r²SCAN+rVV10 predicts that a C atom (in C6H13S; bonded to 3 H and C) of reacted HexSH (split into C6H13S (on Ru) and H (on Ru)) on pristine Ru(0001) (adsorption density 0.99 nm⁻²) (remark: other products may be lower) has a length of the shortest carbon–hydrogen bond of 1.09 Å, a longest C–H bond of 1.10 Å, a r(C-C) of 1.52 Å and a perpendicular height above the outermost heavy atom of the adsorbate-free substrate of 3.5 Å.
r²SCAN+rVV10 predicts that a C atom (in C2H5; bonded to 3 H and C) of reacted ZnEt2 (split into C2H5Zn (on O) and C2H5 (on Al)) on amorphous Al2O3 with 7.2 OH per nm² (coverage 0.45 per nm²) (remark: one small patch, and a learned potential made the glass; the surface is metastable, as it has a lower form; other products may be lower) has a length of the shortest carbon–hydrogen bond of 1.09 Å, a longest C–H bond of 1.10 Å, a r(C-C) of 1.53 Å and a perpendicular height above the outermost heavy atom of the adsorbate-free substrate of 0.9 Å.
r²SCAN+rVV10 gives a C atom (bonded to 2 H and 2 C; one of 2 alike) of intact adsorbed 3-hexyne on bare W(110) (coverage 0.88 per nm²) a length of the shortest carbon–hydrogen bond of 1.09 Å, a longest C–H bond of 1.12 Å, a r(C-C) of 1.52 Å and a perpendicular height above the outermost heavy atom of the adsorbate-free substrate of 2.7 Å.
r²SCAN+rVV10 predicts that a C atom (in C3H8N; bonded to 3 H and N) of the adsorbed product of the step Si-H* + Hf(NEtMe)4 → Si-NEtMe* + HfH(NEtMe)3 on silicon (100) surface in the 2×1 reconstruction with one hydrogen atom bonded to each dimer atom (adsorption density 0.85 nm⁻²) (remark: the product may have lower forms) has a length of the shortest carbon–hydrogen bond of 1.09 Å, a longest C–H bond of 1.10 Å, a d_C-N of 1.46 Å and a perpendicular height above the outermost heavy atom of the adsorbate-free substrate of 2.7 Å.
r²SCAN+rVV10 predicts that a C atom (bonded to 3 H and N; one of 2 alike) of intact adsorbed AlH3(NEtMe2) on α-cristobalite SiO₂(101) surface with 4.9 single silanol groups per nm² (adsorption density 0.61 nm⁻²) has a length of the shortest carbon–hydrogen bond of 1.09 Å, a longest C–H bond of 1.10 Å, a d_C-N of 1.47 Å and a perpendicular height above the outermost heavy atom of the adsorbate-free substrate of 3.6 Å.
r²SCAN+rVV10 predicts that a C atom (bonded to 3 H and N; one of 8 alike) of intact adsorbed Zr(NMe2)4 on am-InGaZnO₄ with a surface OH concentration of 6.9 per nm² (adsorption density 0.86 nm⁻²) (remark: one small patch, and a learned potential made the glass; the surface is metastable, as it has a lower form; at best metastable, as a reacted form is lower) has a length of the shortest carbon–hydrogen bond of 1.09 Å, a longest C–H bond of 1.10 Å, a d_C-N of 1.45 Å and a perpendicular height above the outermost heavy atom of the adsorbate-free substrate of 3.8 Å.
r²SCAN+rVV10 gives a C atom (in C4H8O; bonded to 2 H and 2 C; one of 2 alike) of reacted butanal (turned into C4H10NO (with NH2 from the slab, on Si)) on NH₂- and NH-covered beta-phase Si₃N₄(0001) (6.0 and 6.0 per nm², respectively) (adsorption density 0.67 nm⁻²) (remark: other products may be lower) a length of the shortest carbon–hydrogen bond of 1.09 Å, a longest C–H bond of 1.10 Å, a r(C-C) of 1.52 Å and a perpendicular height above the outermost heavy atom of the adsorbate-free substrate of 2.3 Å.
r²SCAN+rVV10 gives a C atom (bonded to 3 H and Ga; one of 2 alike) of intact adsorbed GaMe3 on bare TiN(100) (coverage 0.86 per nm²) a length of the shortest carbon–hydrogen bond of 1.09 Å, a longest C–H bond of 1.10 Å, a d_C-Ga of 1.99 Å and a perpendicular height above the outermost heavy atom of the adsorbate-free substrate of 2.9 Å.
r²SCAN+rVV10 gives a C atom (in C2H6N; bonded to 3 H and N; one of 2 alike) of the adsorbed product of the step SiMe3(NMe2) → SiMe3* + NMe2* on Mo(110)-(2×1) with 0.5 ML of O in threefold hollow sites (adsorption density 0.89 nm⁻²) (remark: the product may have lower forms) a length of the shortest carbon–hydrogen bond of 1.09 Å, a longest C–H bond of 1.10 Å, a d_C-N of 1.47 Å and a perpendicular height above the outermost heavy atom of the adsorbate-free substrate of 1.7 Å.
r²SCAN+rVV10 predicts that a C atom (bonded to 3 H and C) of intact adsorbed MeCHO on hydroxylated monoclinic HfO2(-111), with 2.3 terminal OH and 2.3 bridging OH per nm² (coverage 0.76 per nm²) (remark: a bond of the surface opens) has a length of the shortest carbon–hydrogen bond of 1.09 Å, a longest C–H bond of 1.10 Å, a r(C-C) of 1.51 Å and a perpendicular height above the outermost heavy atom of the adsorbate-free substrate of 1.3 Å.
r²SCAN+rVV10 gives a C atom (in C3H9Si; bonded to 3 H and Si, and to La of the surface) of the adsorbed product of the step SiMe3(NMe2) → SiMe3* + NMe2* on adsorbate-free hexagonal La₂O₃(0001) (adsorption density 0.83 nm⁻²) (remark: the product may have lower forms) a length of the shortest carbon–hydrogen bond of 1.09 Å, a longest C–H bond of 1.10 Å, a d_C-Si of 1.87 Å, a d(C–La_surf) of 3.23 Å and a perpendicular height above the outermost heavy atom of the adsorbate-free substrate of 2.6 Å.
r²SCAN+rVV10 gives a C atom (in CH3; bonded to 3 H, and to Al of the surface) of reacted SiHMe3 (split into C2H7Si (on Al and N) and CH3 (on Al)) on bare AlN(10-10) surface (adsorption density 1.08 nm⁻²) (remark: other products may be lower) a length of the shortest carbon–hydrogen bond of 1.09 Å, a longest C–H bond of 1.10 Å, a d(C–Al_surf) of 1.98 Å and a perpendicular height above the outermost heavy atom of the adsorbate-free substrate of 2.1 Å.
r²SCAN+rVV10 predicts that a C atom (in C2H6N; bonded to 3 H and N; one of 2 alike) of the adsorbed product of the step SiMe3(NMe2) → SiMe3* + NMe2* on bare GaAs(110) surface (adsorption density 0.74 nm⁻²) (remark: the product may have lower forms) has a length of the shortest carbon–hydrogen bond of 1.09 Å, a longest C–H bond of 1.10 Å, a d_C-N of 1.45 Å and a perpendicular height above the outermost heavy atom of the adsorbate-free substrate of 2.4 Å.
r²SCAN+rVV10 gives a C atom (in C6H18N3Si; bonded to 3 H and N; C-N 1.48 Å; one of 5 alike) of reacted SiH(NMe2)3 (split into C6H18N3Si (on Ir) and H (on Ir)) on pristine Ir(111) (adsorption density 0.98 nm⁻²) (remark: other products may be lower) a length of the shortest carbon–hydrogen bond of 1.08 Å, a longest C–H bond of 1.10 Å and a perpendicular height above the outermost heavy atom of the adsorbate-free substrate of 3.0 Å.
r²SCAN+rVV10 predicts that a C atom (bonded to 2 H and C, and to Si and Ti of the surface; one of 2 alike) of intact adsorbed C2H4 on pristine C54 TiSi₂(001) (adsorption density 0.64 nm⁻²) (remark: the thin slab distorts; the surface is metastable, as it has a lower form) has a length of the shortest carbon–hydrogen bond of 1.10 Å, a longest C–H bond of 1.12 Å, a r(C-C) of 1.52 Å, a d(C–Si_surf) of 1.96 Å, a d(C–Ti_surf) of 2.75 Å and a perpendicular height above the outermost heavy atom of the adsorbate-free substrate of 1.8 Å.
r²SCAN+rVV10 gives a C atom (in C5H7O2; bonded to 3 H and C; one of 2 alike) of reacted acetylacetone (enol) (split into C5H7O2 (on Zr) and H (on O)) on ZrO₂(-111) (monoclinic, hydroxylated, bridging OH at 4.5 nm⁻²) (adsorption density 0.75 nm⁻²) (remark: other products may be lower) a length of the shortest carbon–hydrogen bond of 1.09 Å, a longest C–H bond of 1.10 Å, a r(C-C) of 1.50 Å and a perpendicular height above the outermost heavy atom of the adsorbate-free substrate of 1.5 Å.